Computed values

Task: estimate the rev-vdW-DF2 result for the CoSi(100) slab with one C atom substituted at the Co site 0.1 Å below its Co/Si-terminated surface (carbon relaxes away from the ideal site) (remark: this method missed its lab check on pure metals; the clean slab may be magnetic).
Answer: substitution energy with C referenced to gas-phase CH4 minus 2 H2 and Co to ferromagnetic bulk Co 3.37 eV

Task: estimate the rev-vdW-DF2 result for the CoSi2(110) slab with one Sn atom substituted at the Co site 3.8 Å below its Co/Si-terminated surface (remark: this method missed its lab check on pure metals).
Answer: substitution energy (Sn taken from solid α-Sn, Co returned to ferromagnetic solid Co) 3.83 eV

Q: What does r2SCAN+rVV10 on rescaled rev-vdW-DF2 geometries give for Ta(110) with one top-layer Ta atom replaced by Sn (remark: the same calculation in rev-vdW-DF2 missed its lab check on pure metals)?
A: The substitution energy referenced to solid α-Sn and solid Ta is -1.69 eV and the ΔE_seg (this site minus the equivalent site at 4.6 Å depth) is -1.27 eV.

Q: What does PBEsol on r2SCAN geometries give for Cu_Ti in a-Ti47N33O20 (averaged over sites) (remark: not checked against measurements; a learned potential made the glass)?
A: The energy of substitution with Cu and Ti chemical potentials taken from the bulk elements is 3.61 eV.

Q: What does BEEF-vdW on rescaled rev-vdW-DF2 geometries give for substitutional In on one Si site 5.1 Å below the Si-terminated PtSi(011) surface (c > a > b cell setting) (remark: the same calculation in rev-vdW-DF2 missed its lab check on pure metals)?
A: The In-on-Si defect formation energy E_f (chemical potentials: gas-phase InH3 − 3/2 H2 for In, elemental solid for Si) is -1.34 eV.

Q: What does RPBE on rescaled rev-vdW-DF2 geometries give for the Si-terminated C54-TiSi2(111) slab with one Mo-for-Si substitution in its top atomic layer (a < b < c setting) (remark: the same calculation in rev-vdW-DF2 missed its lab check on pure metals; the clean surface is partly reconstructed)?
A: The Mo_Si defect formation energy with chemical potentials from solid Mo and solid Si is 1.70 eV and the ΔE_seg (this site minus the equivalent site at 4.4 Å depth) is 0.13 eV.

Q: What does PBEsol on r2SCAN geometries give for Ir_Zr in a-ZrB2 (averaged over sites) (remark: not checked against measurements; a learned potential made the glass)?
A: The energy of substitution with Ir and Zr chemical potentials taken from the bulk elements is 1.57 eV.

Task: estimate the r2SCAN+rVV10 on rescaled rev-vdW-DF2 geometries result for Br-doped Cu(100) (one substitutional dopant, site 5.4 Å below the surface) (remark: the same calculation in rev-vdW-DF2 missed its lab check on pure metals).
Answer: energy to replace one copper atom with bromine, referred to gaseous HBr less half a molecule of H2 and to solid copper 2.47 eV

Task: estimate the rev-vdW-DF2 result for Si-terminated tetragonal MoSi2(112) with one Mo atom 1.1 Å below the surface replaced by O (oxygen relaxes away from the ideal site) (remark: this method missed its lab check on pure metals; metastable, as the impurity lies over 1 eV lower away from the site).
Answer: substitution energy ΔE_sub (O reservoir: H2O gas minus H2, Mo reservoir: solid Mo) 2.61 eV and ΔE_seg (this site minus the equivalent site at 5.0 Å depth) -1.03 eV

Q: What does r2SCAN+rVV10 on rescaled rev-vdW-DF2 geometries give for I-doped W(100) (one substitutional dopant, site 3.1 Å below the surface) (remark: the same calculation in rev-vdW-DF2 missed its lab check on pure metals)?
A: The energy to replace one tungsten atom with iodine, referred to gaseous HI less half a molecule of H2 and to solid tungsten is 5.16 eV and the ΔE_seg (this site minus the equivalent site at 4.6 Å depth) is -0.62 eV.

Task: estimate the rev-vdW-DF2 result for Ni in place of one Al atom in the top plane of the Al/Rh-terminated RhAl(110) surface (remark: this method missed its lab check on pure metals).
Answer: substitutional incorporation energy of Ni from its ferromagnetic elemental solid, with the displaced Al placed in solid Al 2.34 eV and ΔE_seg (this site minus the equivalent site at 4.3 Å depth) 0.16 eV

Task: estimate the RPBE on rescaled rev-vdW-DF2 geometries result for the NiSi(111) slab with one W atom substituted at the Ni site 4.0 Å below its Ni/Si-terminated surface (c > a > b cell setting) (remark: the same calculation in rev-vdW-DF2 missed its lab check on pure metals).
Answer: substitution energy of W for Ni relative to solid W and ferromagnetic bulk Ni 1.78 eV

Q: What does rev-vdW-DF2 give for Mo-doped Pd(111) (one substitutional dopant, site 4.5 Å below the surface) (remark: this method missed its lab check on pure metals)?
A: The Mo_Pd defect formation energy with chemical potentials from solid Mo and solid Pd is -1.27 eV.

Q: What does rev-vdW-DF2 give for stepped Rh(211) with one Rh atom at a depth of 4.5 Å replaced by Sn (remark: this method missed its lab check on pure metals)?
A: The substitution energy referenced to solid α-Sn and solid Rh is -0.35 eV.

Q: What does RPBE on rescaled rev-vdW-DF2 geometries give for substitutional Ti at a top-layer Si site of the Si-terminated TaSi2(10-12) surface (remark: the same calculation in rev-vdW-DF2 missed its lab check on pure metals)?
A: The Ti_Si defect formation energy with chemical potentials from solid Ti and solid Si is 1.17 eV and the ΔE_seg (this site minus the equivalent site at 4.2 Å depth) is 0.22 eV.

Q: What does RPBE on rescaled rev-vdW-DF2 geometries give for B in place of one Ir atom 3.8 Å below the Ir(100) surface (B relaxes off the site) (remark: the same calculation in rev-vdW-DF2 missed its lab check on pure metals; the real surface reconstructs, unlike this one)?
A: The B-on-Ir defect formation energy E_f (chemical potentials: gas-phase BH3 − 3/2 H2 for B, elemental solid for Ir) is 0.65 eV.

Q: What does BEEF-vdW on rescaled rev-vdW-DF2 geometries give for substitutional O at a top-layer Si site of the Si-terminated tetragonal WSi2(112) surface (oxygen relaxes away from the ideal site) (remark: the same calculation in rev-vdW-DF2 missed its lab check on pure metals)?
A: The substitution energy ΔE_sub (O reservoir: H2O gas minus H2, Si reservoir: solid Si) is -0.05 eV and the ΔE_seg (this site minus the equivalent site at 4.4 Å depth) is -3.64 eV.

Task: estimate the r2SCAN+rVV10 on rescaled rev-vdW-DF2 geometries result for Ti in place of one Si atom 4.5 Å below the Si-terminated IrSi(011) surface (axes b < a < c) (remark: the same calculation in rev-vdW-DF2 missed its lab check on pure metals; a whole plane shifted sideways, so it may depend on the slab's size).
Answer: Ti_Si defect formation energy with chemical potentials from solid Ti and solid Si 0.26 eV

Q: What does RPBE on rescaled rev-vdW-DF2 geometries give for the Al_Zr defect 4.3 Å beneath the Si-terminated (021) surface of ZrSi2 (axes c < a < b) (remark: the same calculation in rev-vdW-DF2 missed its lab check on pure metals)?
A: The Al_Zr defect formation energy with chemical potentials from solid Al and solid Zr is 3.81 eV.

Task: estimate the RPBE on rescaled rev-vdW-DF2 geometries result for Ni in place of one Si atom 4.1 Å below the Si-terminated NbSi2(10-12) surface (remark: the same calculation in rev-vdW-DF2 missed its lab check on pure metals).
Answer: substitutional incorporation energy of Ni from its ferromagnetic elemental solid, with the displaced Si placed in solid Si 1.24 eV

Task: estimate the RPBE on rescaled rev-vdW-DF2 geometries result for Hf_Ti in γ-TiAl(110) (Al termination, site depth 1.3 Å) (indices given with respect to the four-atom unit cell) (remark: the same calculation in rev-vdW-DF2 missed its lab check on pure metals).
Answer: Hf_Ti defect formation energy with chemical potentials from solid Hf and solid Ti 0.13 eV and ΔE_seg (this site minus the equivalent site at 4.2 Å depth) -0.11 eV

Q: What does BEEF-vdW on rescaled rev-vdW-DF2 geometries give for Ni-terminated δ-Ni2Si(100) with W substituted for one Si atom 0.6 Å below the surface (c > a > b cell setting) (remark: the same calculation in rev-vdW-DF2 missed its lab check on pure metals; the clean slab may be magnetic)?
A: The W_Si defect formation energy with chemical potentials from solid W and solid Si is 2.66 eV.

Q: What does rev-vdW-DF2 give for Ga-doped Pt(111) (one substitutional dopant, site 4.6 Å below the surface) (remark: this method missed its lab check on pure metals)?
A: The Ga-on-Pt defect formation energy E_f (chemical potentials: gas-phase GaH3 − 3/2 H2 for Ga, elemental solid for Pt) is -3.16 eV.

Task: estimate the rev-vdW-DF2 result for stepped Ru(10-15) with one Ru atom at a depth of 2.3 Å replaced by B (remark: this method missed its lab check on pure metals).
Answer: B-on-Ru defect formation energy E_f (chemical potentials: gas-phase BH3 − 3/2 H2 for B, elemental solid for Ru) 0.10 eV and ΔE_seg (this site minus the equivalent site at 3.9 Å depth) -0.79 eV